N2 O1 Si2, knocked-on oxygen atom, sinoite structure, axes c < b < a, PKA bonded to 2 Si, 200-atom supercell, 0 K, recoil about 3° off the line of one of its bonds, towards that neighbour, 3° from the nearest bond direction, 84° from the c axis, impact parameter 0.1 Å to the Si atom 1.6 Å ahead, single trajectory at 51.4 eV PKA energy by r2SCAN molecular dynamics (remark: the pseudopotentials are a few % off in the closest collision) → PE at 2.72 fs, referenced to the perfect lattice 23.37 eV, PE at 3.69 fs, referenced to the perfect lattice 35.00 eV, PE at 5.53 fs, referenced to the perfect lattice 12.34 eV, PE at 8.25 fs, referenced to the perfect lattice 6.36 eV, PE at 12.44 fs, referenced to the perfect lattice 8.79 eV, PE at 18.46 fs, referenced to the perfect lattice 17.30 eV
Ga1 Sb1 (F-43m, no. 216), knocked-on antimony atom, PKA coordinated by 4 Ga, 144-atom supercell, 0 K, recoil direction [0.32 -0.48 1], 26° from the direction to a bonded neighbor, impact parameter 1.2 Å with the Ga atom 2.4 Å ahead, single trajectory, PKA energy 11.9 eV by r2SCAN molecular dynamics → PE at 861.16 fs, referenced to the perfect lattice 6.99 eV, PE at 1288.66 fs, referenced to the perfect lattice 5.48 eV